- Ru (0001), bare, bis(ethylcyclopentadienyl)ruthenium adsorbed on a full inhibitor layer of methanesulfonic acid (bound by MeSO3H → CH3SO3* + ½ H2; 5.7 per nm²), 1.57 nm² surface unit cell: transition-state theory on r²SCAN+rVV10 (remark: not checked against measurements; the reference layer relaxed to a lower form; with estimated vibrations) Arrhenius activation energy of molecular desorption (250 °C) 0.73 eV, log10 of the prefactor of molecular desorption in s⁻¹ (250 °C) 18.2, log10 of the rate constant of molecular desorption in s⁻¹ (150 °C) 9.6, log10 of the rate constant of molecular desorption in s⁻¹ (250 °C) 11.2, log10 of the rate constant of molecular desorption in s⁻¹ (350 °C) 12.4
- amorphous Si₃N₄ with surface densities of 4.3 NH₂ and 4.3 NH per nm², tetrakis(dimethylamido)molybdenum adsorbed, 1.16 nm² surface unit cell: transition-state theory on ωB97M-V//r²SCAN+rVV10 (remark: not checked against measurements; one patch of a glass that a learned potential made; the reference surface relaxed to a lower form; the slab has a lower form) Arrhenius activation energy of molecular desorption (250 °C) 0.85 eV, log10 of the rate constant of molecular desorption in s⁻¹ (150 °C) 8.5, log10 of the rate constant of molecular desorption in s⁻¹ (250 °C) 10.4, log10 of the rate constant of molecular desorption in s⁻¹ (350 °C) 11.7, log10 of the rate constant of molecular desorption in s⁻¹ (450 °C) 12.6
- Mo (110), bare, butyltrihydroxysilane adsorbed, 1.12 nm² surface unit cell: transition-state theory on r²SCAN+rVV10 Arrhenius activation energy of molecular desorption (250 °C) 1.97 eV, log10 of the prefactor of molecular desorption in s⁻¹ (250 °C) 20.6, log10 of the rate constant of molecular desorption in s⁻¹ (150 °C) -2.8, log10 of the rate constant of molecular desorption in s⁻¹ (250 °C) 1.7, log10 of the rate constant of molecular desorption in s⁻¹ (350 °C) 4.7, log10 of the rate constant of molecular desorption in s⁻¹ (450 °C) 6.9
- a-Al₂O₃ slab with 7.2 surface OH per nm², methoxo(methyl)bis(methylcyclopentadienyl)hafnium adsorbed, 2.22 nm² surface unit cell: transition-state theory on ωB97M-V//r²SCAN+rVV10 (remark: not checked against measurements; includes a rearrangement of the surface; one patch of a glass that a learned potential made; the slab has a lower form) Arrhenius activation energy of molecular desorption (250 °C) 1.44 eV, log10 of the rate constant of molecular desorption in s⁻¹ (150 °C) 5.5, log10 of the rate constant of molecular desorption in s⁻¹ (250 °C) 8.8, log10 of the rate constant of molecular desorption in s⁻¹ (350 °C) 11.0, log10 of the rate constant of molecular desorption in s⁻¹ (450 °C) 12.6
- a-SiO₂ slab with 4.1 surface OH per nm², H2O adsorbed on a full inhibitor layer of bis(dimethylamino)dimethylsilane (bound by SiMe2(NMe2)2 + H* → SiC4H12N* + C2H7N; 2.1 per nm²), 1.45 nm² surface unit cell: transition-state theory on rev-vdW-DF2//r²SCAN+rVV10 (remark: r2SCAN+rVV10 missed its lab check on layers' densities and losses; one patch of a glass that a learned potential made; the slab has a lower form) Arrhenius activation energy of molecular desorption (250 °C) 0.56 eV, log10 of the rate constant of molecular desorption in s⁻¹ (150 °C) 10.3, log10 of the rate constant of molecular desorption in s⁻¹ (250 °C) 11.6, log10 of the rate constant of molecular desorption in s⁻¹ (350 °C) 12.5, log10 of the rate constant of molecular desorption in s⁻¹ (450 °C) 13.1
- W (110), bare, bis(cyclopentadienyl)ruthenium adsorbed, 1.13 nm² surface unit cell: transition-state theory on rev-vdW-DF2//r²SCAN+rVV10 (remark: this method missed its lab check on desorption; crowded by its periodic images; the adsorbed molecule has a nearly broken bond) Arrhenius activation energy of molecular desorption (250 °C) 3.16 eV, log10 of the rate constant of molecular desorption in s⁻¹ (150 °C) -19.7, log10 of the rate constant of molecular desorption in s⁻¹ (250 °C) -12.4, log10 of the rate constant of molecular desorption in s⁻¹ (350 °C) -7.6, log10 of the rate constant of molecular desorption in s⁻¹ (450 °C) -4.1
- Cu (100), bare, tetrakis(ethylmethylamido)hafnium adsorbed, 1.01 nm² surface unit cell: transition-state theory on rev-vdW-DF2//r²SCAN+rVV10 (remark: this method missed its lab check on desorption; crowded by its periodic images) Arrhenius activation energy of molecular desorption (250 °C) 1.50 eV, log10 of the rate constant of molecular desorption in s⁻¹ (150 °C) 4.9, log10 of the rate constant of molecular desorption in s⁻¹ (250 °C) 8.3, log10 of the rate constant of molecular desorption in s⁻¹ (350 °C) 10.6, log10 of the rate constant of molecular desorption in s⁻¹ (450 °C) 12.2
- amorphous TiO2 with 4.1 OH per nm², bis(ethylcyclopentadienyl)ruthenium adsorbed on a full inhibitor layer of (dimethylamino)trimethylsilane (bound by SiMe3(NMe2) + H* → SiC3H9* + C2H7N; 3.4 per nm²), less one molecule per cell,, 1.46 nm² cell: transition-state theory on rev-vdW-DF2//r²SCAN+rVV10 (remark: not checked against measurements; one patch of a glass that a learned potential made; with estimated vibrations) Arrhenius activation energy of molecular desorption (250 °C) 0.78 eV, log10 of the rate constant of molecular desorption in s⁻¹ (150 °C) 9.0, log10 of the rate constant of molecular desorption in s⁻¹ (250 °C) 10.7, log10 of the rate constant of molecular desorption in s⁻¹ (350 °C) 11.9
- Co (0001), bare, acetylacetone (enol) adsorbed, 0.84 nm² surface unit cell: transition-state theory on optB88-vdW//r²SCAN+rVV10 (remark: not checked against measurements) Arrhenius activation energy of molecular desorption (250 °C) 0.96 eV, log10 of the rate constant of molecular desorption in s⁻¹ (150 °C) 7.6, log10 of the rate constant of molecular desorption in s⁻¹ (250 °C) 9.8, log10 of the rate constant of molecular desorption in s⁻¹ (350 °C) 11.2, log10 of the rate constant of molecular desorption in s⁻¹ (450 °C) 12.2
- bare TiN(100) surface, butanoic acid adsorbed, 1.16 nm² surface unit cell: transition-state theory on rev-vdW-DF2//r²SCAN+rVV10 (remark: not checked against measurements) Arrhenius activation energy of molecular desorption (250 °C) 1.10 eV, log10 of the rate constant of molecular desorption in s⁻¹ (150 °C) 4.9, log10 of the rate constant of molecular desorption in s⁻¹ (250 °C) 7.4, log10 of the rate constant of molecular desorption in s⁻¹ (350 °C) 9.1, log10 of the rate constant of molecular desorption in s⁻¹ (450 °C) 10.3
- a-HfO₂ slab with 6.7 surface OH per nm², HfCl4 adsorbed on a full inhibitor layer of HCOOH (bound by HCOOH + OH* → CHO2* + H2O; 6.7 per nm²), less one molecule per cell,, 1.19 nm² surface unit cell: transition-state theory on HSE06-D3(BJ)//r²SCAN+rVV10 (remark: not checked against measurements; one patch of a glass that a learned potential made; with estimated vibrations) Arrhenius activation energy of molecular desorption (250 °C) 1.37 eV, log10 of the rate constant of molecular desorption in s⁻¹ (150 °C) 1.9, log10 of the rate constant of molecular desorption in s⁻¹ (250 °C) 5.0, log10 of the rate constant of molecular desorption in s⁻¹ (350 °C) 7.1